{"formula": "cesium erbium mercury selenide CsErHgSe₃", "sg": "Cmcm", "xc": "HSEsol", "electronic dielectric constant": 5.50, "minimum optical phonon frequency at q = 0 [cm⁻¹]": 33, "wavenumber of the highest vibrational mode at the Brillouin zone center with TO–LO splitting [cm⁻¹]": 211}
{"formula": "lithium manganese nitride LiMnN₂", "sg": "I4̄2d", "xc": "DFT (r2SCAN)", "maximum magnetic moment on an individual atom [Bohr magnetons]": 1.46, "μ_0M_s [T]": 0.00, "unsigned degree of spin polarisation at EF [%]": 0.00, "magnetic energy difference ΔE = E_other − EFM (lowest-energy other order) [meV per magnetic atom]": -10}
{"formula": "α-germanium monosulfide", "xc": "the study of doping limits (r²SCAN+rVV10, against HSE06's band edges)", "p-type pinning energy relative to the VBM [eV]": -0.28, "n-type dopability limit below the conduction-band minimum (CBM) [eV]": 0.64}
{"formula": "α-PbO2-type GeO2", "sg": "Pbcn", "xc": "hybrid DFT (HSE06)", "lattice thermal conductivity along the most conductive direction at 300 K from the Boltzmann transport equation with HSE06 [W m-1 K-1]": 30.63, "HSE06 isotope effect P = κ_pure/κ_nat − 1 on the lattice thermal conductivity at 300 K [%]": 3.77}
{"formula": "ordered CuIn₀.₅Ga₀.₅Se₀.₅S₁.₅", "sg": "P1", "case": "temperature: 600, bands: hse06, doping: 19", "xc": "Boltzmann transport at a constant relaxation time (r²SCAN's bands fitted to HSE06's, with spin-orbit coupling)", "CRTA Seebeck coefficient α at nh = 10¹⁹ cm⁻³ and T = 600 K [uV/K]": 481, "transport effective mass at a hole density of 10¹⁹ cm⁻³ and 600 K [m0]": 0.87, "p-type complexity factor Nv*K* at 600 K and p = 10¹⁹ cm⁻³": 3.8, "power factor S²σ at optimal hole doping at 600 K for a relaxation time of 10 fs [μW/(cm K²)]": 46.6, "maximum p-type power factor along the best axis at 600 K (τ = 10 fs) [μW/(cm K²)]": 47.4, "thermoelectric power factor (PF) anisotropy ratio, best/worst axis, with hole doping optimised for the best axis (T = 600 K)": 1.0}
{"formula": "cadmium beryllium sulfide Cd₄BeS₅", "sg": "I4̄", "xc": "DFT (r2SCAN)", "lattice thermal conductivity along the most conductive direction at 300 K (BTE, r2SCAN) [W m-1 K-1]": 6.30}
{"formula": "intermetallic LaAu₂Al₃", "sg": "P6/mmm", "xc": "DFT (r2SCAN)", "r2SCAN electron-phonon resistivity at 300 K in the lowest-resistivity direction [μΩ·cm]": 10.61, "ρ_max/ρ_min over crystal directions in r2SCAN": 1.11, "Ziman resistivity ρe-ph at T = 77 K (r²SCAN) [μΩ·cm]": 1.98, "phonon-limited (1/ρ)(dρ/dT) at T = 300 K from r2SCAN [% per K]": 0.361, "r2SCAN Drude scattering time τ at 300 K [fs]": 14.1, "Drude plasma frequency calculated with r2SCAN [eV]": 5.51}
{"formula": "intermetallic MgZr₃Pd₁₂(112) slab", "sg": "P4/mmm", "xc": "DFT (r2SCAN)", "work function [eV]": 4.37}
{"formula": "hafnium tantalum aluminum carbide HfTaAlC", "sg": "P6̄m2", "xc": "the bands' velocities (r²SCAN, with PBEsol's spin-orbit correction)", "r2SCAN plasma energy including any spin-orbit correction [eV]": 3.44}
{"formula": "copper aluminum ditelluride", "sg": "I4̄2d", "case": "temperature: 300, mass of: Al, mass: 69.7", "xc": "Boltzmann equation in r²SCAN, with Al's mass set to 69.7", "wave-like tunneling fraction of the lattice thermal conductivity at 300 K from the Boltzmann transport equation in r2SCAN with the mass of one element altered [%]": 1.08, "Γ_4ph/Γ_total of heat-carrying phonons at 300 K (r2SCAN, BTE, mass of one element changed) [%]": 15.8, "mean free path Λ50 at which the normalized cumulative κ_lat reaches 0.5 (r²SCAN BTE, one element's mass modified, T = 300 K) [nm]": 181.5, "lattice thermal conductivity along the a axis at 300 K from the Boltzmann transport equation in r2SCAN with the atomic mass of one element changed [W m-1 K-1]": 10.95, "κL along b at 300 K (r2SCAN, phonon BTE, modified mass for one element) [W m-1 K-1]": 10.95, "c-axis lattice thermal conductivity at 300 K from the Boltzmann transport equation in r2SCAN with the atomic mass of one element altered [W m-1 K-1]": 11.10}
{"formula": "bismuth scandium oxide BiScO₄", "sg": "Cmmm", "xc": "an independent-particle absorption spectrum (r²SCAN, shifted to HSE06's gap)", "calculated blueshift of the optical absorption onset from the electronic band gap [eV]": 0.65}
{"formula": "defect chalcopyrite ZnGa2S4", "sg": "I-4", "case": "(100) surface", "xc": "DFT (r2SCAN)", "ionization potential [eV]": 6.50}
{"formula": "platinum indium phosphide Pt₈In₂P", "sg": "P4/mmm", "case": "(111) face", "xc": "DFT (r2SCAN)", "surface energy σ [J m-2]": 1.61}
{"formula": "BaPd2Cd", "sg": "Pmmn", "xc": "r²SCAN+rVV10", "modulus of elasticity in shear [GPa]": 19, "modulus of elasticity [GPa]": 51}
{"formula": "intermetallic Sc₂Ir₃Al", "sg": "Cmmm", "xc": "DFT (r2SCAN)", "Drude plasma frequency calculated with r2SCAN [eV]": 2.01, "Ziman resistivity ρe-ph at T = 77 K (r²SCAN) [μΩ·cm]": 0.73, "r2SCAN Drude scattering time τ at 300 K [fs]": 247.5, "temperature coefficient of the phonon-limited resistivity at 300 K [% per K]": 0.377, "ρ_max/ρ_min over crystal directions in r2SCAN": 3.37, "r2SCAN electron-phonon resistivity at 300 K in the lowest-resistivity direction [μΩ·cm]": 2.63}
{"formula": "calcium tin oxide CaSn₂O₅", "sg": "Pbam", "xc": "a fit to the RPA's screening (on r²SCAN's bands)", "range-separation parameter μ [Å⁻¹]": 1.40}